Within DFT-r2SCAN, hexagonal WNiN2 [#194] is found to have a site magnetic moment (max.) of 1.51 μB, an abs(P(EF)) of 0.0 % and an energy gain of the FM state over the most stable alternative spin configuration of -31.8 meV per magnetic atom.